formula; system; theory; remark; result
clean Mo(110); "surface Mo atom (bonded to 2 H and 10 Mo, and to Si of the adsorbate; 0.1 Å above the adsorbate-free surface's top heavy atom) beside reacted trisilylamine (split into H7NSi3 (on Mo) and 2 × H (on Mo)), adsorption density 0.89 nm⁻²"; r2SCAN on r2SCAN+rVV10 geometries; other products may be lower; "ground-state q_Bader(Mo) 0.29 e; q_Bader(Mo) with the core hole (hole charge included) -0.20 e"
2H-molybdenum(IV) sulfide; Ti substituting for Mo (Ti_{Mo}), 2H polytype, at the measured lattice, charge -2, atom: Mo with 6 S at 2.39 to 2.41 Å, 3.2 Å from the defect; r²SCAN; -; "Mo Bader charge q (ground state) 1.22 e; Bader charge difference Δq of Mo (defective minus pristine crystal) -0.02 e"